First-principles data

## Tl2HgUS4 in P2/m
r²SCAN+rVV10 results
average electron effective mass: 2.10 m₀

## Cs2LiEuBr6 in Fm-3m
r²SCAN+rVV10 results
average electron effective mass: 12.00 m₀

## BaCu4TiO(PO4)4 in P42_12
DFT-r2SCAN results
average electron effective mass: 9.50 m₀

## CaFe2O4-type CaCo2O4
r²SCAN+U results
average electron effective mass: 3.70 m₀